Computed values

| crystal | symmetry | method | remark | enthalpy of mixing ΔH_mix from the P-421m end members HfSnO4 and HfSnS4 [meV atom⁻¹] |
|---|---|---|---|---|
| monoclinic HfSnS3O | No. 8 | DFT (PBE) | doubtful: the cell and its end members may not have kept one structure | 30.74 |